First-principles data

amorphous oxide of Ga and Zn in the atomic ratio 1:2, O atom (bonded to 1 Ga and 3 Zn; to 1 Ga and 2 Zn without the defect; 2.97 Å from the defect) at an O vacancy (charge 0; the missing O was bonded to 1 Ga and 2 Zn; nearest metals Zn at 1.3 Å, Ga at 1.6 Å, Zn at 1.7 Å, Zn at 3.4 Å and Ga at 3.5 Å) / r2SCAN (remark: such values missed their lab check; a learned potential made the glass) / oxygen-17 quadrupolar coupling C_Q -3.28 MHz / quadrupole asymmetry parameter η 0.43
aqueous [Au(C<sub>2</sub>H<sub>3</sub>O<sub>2</sub>)<sub>2</sub>]⁻ ion, linear, singlet, ligand bound by 2 carboxyl O; ligand, in any protonation state: acetate / ωB97M-V/SMD//B3LYP-D4 with no outer waters / IAO-derived charge on the gold atom 0.49 e / mean intrinsic atomic orbital charge per acetate ligand -0.74 e